Computed values

1. BaYMnS$_4$ [P$\bar{1}$]: DFT-r2SCAN C$_{44}$ 27.5 GPa, C$_{55}$ 19.6 GPa, C$_{66}$ 14.3 GPa, C$_{14}$ 1.8 GPa, C$_{15}$ 1.1 GPa, C$_{16}$ -9.8 GPa
2. Ba$_4$TiSn$_3$Si$_{12}$O$_{36}$ [P312]: DFT-r2SCAN energy above the convex hull 0.0 meV/atom, atomisation energy per atom 6.20 eV atom⁻¹, ρ$_{calc}$ 4.01 g cm⁻³, heat of formation with spin-orbit effects included -2.966 eV atom⁻¹